First-principles data

crystal & system & method & remark & thermochemical onset at 0 K [eV] \\
\hline
gas-phase dissociative ionization e⁻ + BH3(NMe3) → BH3⁺ + NMe3 + 2 e⁻ & - & ωB97M-V//ωB97X-D3(BJ) & not checked against measurements & 13.39 \\
gas-phase dissociative ionization e⁻ + InMe3(PH3) → InMe3⁺ + PH3 + 2 e⁻ & - & ωB97M-V//ωB97X-D3(BJ) & not checked against measurements & 8.34 \\
the gas-phase dissociative electron attachment e⁻ + ZnCl(hmds) → Zn(hmds) + Cl⁻ & hmds: bis(trimethylsilyl)amido & r2SCAN-D4//ωB97X-D3(BJ) & not checked against measurements & 1.03 \\
gas-phase dissociative ionization e⁻ + ZrCpF3 → ZrF3⁺ + Cp + 2 e⁻ & - & ωB97M-V//ωB97X-D3(BJ) & not checked against measurements & 12.08 \\